Simulation summary

When a (010)-oriented SnGeSeTe surface (space group #9) (4.2 Å film) is calculated with LDA, the electron affinity is 4.08 eV.